Calculated properties

DFT-r2SCAN run on PtPd2Zr (Cmcm, No. 63) finished: electric field gradient (EFG) V_zz at platinum nuclei = 20.0 ×10²¹ V/m², EFG asymmetry parameter η at the Pt site = 0.14